Computed values

Calculations on As2AuIn3S2 (space group P-4m2, no. 115) with PET-MAD-S 1.6 (machine-learned potential) yield a formation energy per atom of -0.4 eV/atom.
With r2SCAN+rVV10, we obtain for bismuthinite (bismuth sulfide) (space group Pnma, no. 62) (+1.5% isotropic strain within the (100) plane) a calculated minimum direct band gap of 1.660 eV. In experiments on Bi2S3 (Pnma), the smallest direct gap is 1.7 eV (electrodeposited film).
With MACE-MPA-0 (machine-learned potential), we obtain for AgCo8NiPt2 (space group P2/m, no. 10) a formation energy per atom of 0.1 eV/atom.
Calculations on CaCdMo2O8 (space group I-4, no. 82) with SCAN yield a strong optical absorption onset E_onset at 10 μm⁻¹ of 4.051 eV, a spectral reflectance at 589 nm of 15.97 %, a refractive index at a wavelength of 589 nm of 2.331, an extinction coefficient k at 589 nm of 0.000, a refractive index at a wavelength of 193 nm of 2.285 and an extinction coefficient k at 193 nm of 0.690.
Calculations on LaPdIn2Si (space group I4mm) (+5.4% shear strain between [001] and [100]) with SCAN yield a density of electronic states g(E) within roughly 0.2 eV on either side of the Fermi level of 0.283 states/eV per atom.
Calculations on phenanthrene (C14H10) (6 GPa) with rVV10 (remark: doubtful: the cell isn't fully relaxed) yield a calculated minimum direct band gap of 2.325 eV.
Calculations on AlCuGaNi (space group F-43m, no. 216) with HSEsol+SOC yield a density of electronic states g(E) within roughly 0.2 eV on either side of the Fermi level of 0.171 states/eV per atom and an avg. Fermi velocity vF of 13.91 10⁵ m/s.
Calculations on cadmium metastannate (space group R32, no. 155) with SevenNet-l3i5 (machine-learned potential) yield a K0 of 138 GPa. In experiments on CdSnO3 (phase not stated), the bulk modulus is 185 GPa.
Calculations on In2Mg (space group I4/mmm, no. 139) (+3% uniaxial deformation along [110]) with PBEsol yield a density of electronic states g(E) within roughly 0.2 eV on either side of the Fermi level of 0.440 states/eV per atom, an avg. Fermi velocity vF of 11.18 10⁵ m/s, an E(ε) − E(0) of 0.839 meV/atom and a uniaxial stress (tension positive) of 0.708 GPa.
With PBEsol, we obtain for CrVZrN3 (space group P3m1) a mean atomic volume of 10 Å³ per atom.
With SG4, we obtain for potassium metathiosilicate (space group C2/m, no. 12) a formation energy per atom of -1.1 eV/atom.
With r2SCAN, we obtain for Hf3Co8Au (space group R3m) a ρ of 12.44 g/cm^3, an average nearest-neighbor distance of 2.525 Å, a lattice parameter along the a axis of 4.849 Å, a unit cell dimension c of 23.68 Å and an average distance from the Au site to its 16 nearest neighbors of 2.866 Å.
With r2SCAN, we obtain for AgCu7 (space group P-6m2, no. 187) a formation energy per atom of 0.3 eV/atom.
Calculations on CoNa2O4Sc (space group P2/m, no. 10) with HSE06 yield a calculated minimum direct band gap of 3.759 eV.
Calculations on Mg3S2Se (space group R3m, no. 160) with PBEsol yield a mean atomic volume of 24 Å³ per atom.
With PBEsol, we obtain for Ni3Pt2Rh (space group P3m1, no. 156) a net spin moment of 0.5 μ_B/atom.
With HSE06, we obtain for Nb2Ni (space group Fmmm, no. 69) (remark: without LO-TO splitting) an ω_max(Γ) of 230 cm^-1.
Calculations on Ba3RuS6 (space group R-3c, no. 167) with PBEsol yield a mean atomic volume of 27 Å³ per atom.
With r2SCAN, we obtain for Ag2Ga2La3NiSn (space group Cm, no. 8) a formation energy per atom of -0.5 eV/atom.
With HSE03, we obtain for Cl6GaRu (space group R-3, no. 148) a net spin moment of 0.1 μ_B/atom.
Calculations on Li2PbSn (space group F-43m, no. 216) with r2SCAN (remark: doubtful: the cell is unstable against strain in DFT) yield an elastic constant C11 of 17.58 GPa, an elastic constant C12 of 42.40 GPa and an elastic constant C44 of -0.55 GPa.
With SevenNet-l3i5 (machine-learned potential), we obtain for Ba2CuOsO6 (space group I4/m) (-4.5% biaxial strain in the (001) plane) (remark: doubtful) an E(ε) − E(0) of 7.216 meV/atom and an average in-plane normal stress (+ tensile, − compressive) of -1.725 GPa.
With HSE06, we obtain for Br6CoPt (space group C2/m, no. 12) (AFM, alternating (010) planes) a max. atomic spin moment ms of 2.667 μ_B.
Calculations on Cr4Mo2V3 (space group P-3m1, no. 164) (10 GPa) with r2SCAN yield a density of electronic states g(E) within roughly 0.2 eV on either side of the Fermi level of 0.517 states/eV per atom.